Task: estimate the HSE06 on r2SCAN+rVV10 geometries result for a parallel bilayer of MoS2 in AbA BcB stacking (at +1% biaxial strain, sites lettered from the bottom, anions in capitals) (remark: not checked against measurements).
Answer: computed band-gap energy 1.5 eV